Calculated properties

orthorhombic OsPSb [No. 31] by BLYP (remark: doubtful: it includes the strain energy of another functional's geometry) → heat of formation -0.10 eV per atom
monoclinic Zr5C2N3 [No. 12] by r2SCAN → average distance from the Zr site to its 6 nearest neighbors 2.320 Å
Nd2CoO4 [Fmmm] by PBEsol (remark: not the ground state) → net magnetization 0.00 μ_B/atom
orthorhombic In3Sn2 [No. 69], +2.4% biaxial strain in the (001) plane by SevenNet-0 (machine-learned potential) (remark: doubtful: it relaxed to a cell whose proportions differ from the given one's by over 8%) → E_strain 1.388 meV/atom, avg. in-plane stress (+ = tension) 0.305 GPa
LaYAl2O6 [Imm2] by AM05 (remark: doubtful) → reciprocal of the direction-averaged inverse hole effective mass 1.031 m_0
CoCrS2Br2, 2D sheet by PBEsol (remark: doubtful) → WF 5.71 eV
tetragonal Pb2ZrSnO6 [No. 99], -1.5% biaxial strain in the (100) plane by PBEsol → reciprocal of the direction-averaged inverse hole effective mass 0.900 m_0, E_strain 6.280 meV/atom, avg. in-plane stress (+ = tension) -4.641 GPa
CuSiO3 [Pmn21], at 1 GPa by LDA → near-Fermi-level density of states (DOS, window half-width ≈ 0.2 eV) 0.333 states/eV per atom
Rb4PdPtC4 [C2/m], +4.5% shear strain between [010] and [100] by CHGNet 0.3.0 (machine-learned potential) → E_strain 1.123 meV/atom, τ 0.299 GPa
orthorhombic ordered Ge0.3Si0.7 [No. 44], +0.8% biaxial strain in the (001) plane by PET-MAD-S 1.6 (machine-learned potential) → E_strain 1.157 meV/atom, avg. in-plane stress (+ = tension) 1.095 GPa
trigonal Mo3VS4Se4 [No. 156] by LDA → calculated band gap E_g 0.00 eV
orthorhombic SnPbZr2O6 [No. 25] by PBE → conduction-band effective mass 0.36 m_0